Calculations on BaY2O4 in Pnma with r2SCAN+rVV10 yield a magnetic moment of 0.0 μB per atom.
Calculations on BaTe3 in P-421m with r2SCAN yield a volume per atom of 36 Å3/atom.
Calculations on Rb2Se2O5 in C2221 with HSE06+D3 yield a volume per atom of 18 Å3/atom.
With r2SCAN, we obtain for PrScSi in I4/mmm a heat of formation of -0.7 eV per atom.
Calculations on Ag2MgSnSe2S2 in C2 with HSE06 yield a calculated E_g (direct) of 1.64 eV.
With r2SCAN, we obtain for PuSb in P4/mmm a ratio of the second-largest to the largest principal plasma energy of 0.37, an α_sol (flat surface) of 52 %, a luminous transmittance in daylight (10 nm film) of 28 %, a plasmonic figure of merit −ε′/ε″ at 300 nm of 0.02, an optical reflectance for 300 nm light of 50 % and a polarised reflectance contrast ΔR at 300 nm of 13 points.
Calculations on Fe2Co3Al in Cmmm with r2SCAN yield a magnetic moment of 1.7 μB per atom.
With PBEsol, we obtain for Hg5Pb in Pmmn a calculated density of 13.67 g/cm^3, an E_compound − E_competing phases of 2 meV/atom and a density of states at the Fermi level of 0.35 per eV per atom.